Y3Sc2Ge3 (space group P63/mcm), (0001) surface / r2SCAN / adsorption energy of the undissociated CH4 molecule with the r²SCAN meta-GGA -0.35 eV